pristine Ru(0001), reaction C3H8N* + H2O → NMe3 + OH* at a full inhibitor layer of trimethylamine (bound by NMe3 → C3H8N* + ½ H2; 3.2 per nm²), 1.57 nm² periodic slab model
functional: r2SCAN+rVV10
H–C separation at the saddle point for the bond that forms: 1.42 Å
dTS(O–H) of the bond cleaved in the reaction: 1.29 Å
C-Ru interatomic distance at the TS geometry (shorter of two bonds broken in the reaction): 2.39 Å
longer of the two scissile C–Ru bond lengths in the TS geometry: 3.53 Å
dTS(N–Ru) of the bond cleaved in the reaction: 2.26 Å
lower bound on the imaginary frequency of the transition state: 1410 cm^-1

hydroxylated monoclinic ZrO2(-111), with 4.5 bridging OH per nm², carrying the product of O-H* + RuCpEt(CO)2 → O-RuEt(CO)2* + CpH, reaction RuEt(CO)2* + H2 → RuH(CO)2* + C2H6, 1.33 nm² periodic slab model
functional: r2SCAN+rVV10
remark: the reference surface relaxed to a lower form
H–C separation at the saddle point for the bond that forms: 1.73 Å
Ru–H separation at the saddle point for the bond that forms: 1.67 Å
H-H distance at the transition state, for a bond that the reaction breaks: 0.98 Å
dTS(Ru–C) of the bond cleaved in the reaction: 2.23 Å
lower bound on the imaginary frequency of the transition state: 590 cm^-1
ZPE correction to the transition-state energy, relative to the separated reactants: 0.14 eV